PBE+D3(BJ) gives cubic gallium arsenide (-3% strain applied along the [111] axis) an energy relative to the unstrained structure of 8.272 meV per atom and a σ (uniaxial, tension positive) of -3.803 GPa. GFN1-xTB (tight binding) gives tetragonal HfTi$_{3}$N$_{4}$ [P4/mmm] ((100) biaxial strain, ε$_{∥}$ = +3%, ε$_{⊥}$ = 0) an energy relative to the unstrained structure of 27.12 meV per atom and an average in-plane stress (tensile positive) of 12.91 GPa. DFT-PBE gives tetragonal In$_{2}$AlP$_{2}$Sb [I$\bar{4}$m2] ((001) biaxial strain, ε$_{∥}$ = +1.5%, ε$_{⊥}$ = 0) an energy relative to the unstrained structure of 4.526 meV per atom and an average in-plane stress (tensile positive) of 1.772 GPa. DFT-PBEsol gives chalcopyrite copper indium diselenide (+0.75% (001) biaxial strain) an energy relative to the unstrained structure of 0.506 meV per atom and an average in-plane stress (tensile positive) of 0.453 GPa. PET-MAD-S 1.6 (machine-learned potential) predicts that a sheet of Sn$_{2}$Ge$_{2}$Se$_{5}$S$_{3}$ (biaxially strained in plane by -2.4%) has an energy relative to the unstrained structure of 14.39 meV per atom and a mean normal membrane stress (tension positive) of -2.589 N/m. PET-OMAD-S (machine-learned potential) predicts that tetragonal niobium phosphide (NbP) [I4$_{1}$md] (-2% strain applied along the [110] axis) has an energy relative to the unstrained structure of 6.722 meV per atom and a σ (uniaxial, tension positive) of -6.851 GPa. DFT-PBEsol predicts that tetragonal strontium titanate (-1.5% (001) biaxial strain) has an energy relative to the unstrained structure of 5.872 meV per atom and an average in-plane stress (tensile positive) of -5.136 GPa. DFT-PBE gives PbTiSb2 [R3m] (ε_[0001] = -2.4%, uniaxial) an energy relative to the unstrained structure of 1.065 meV per atom and a σ (uniaxial, tension positive) of -0.325 GPa.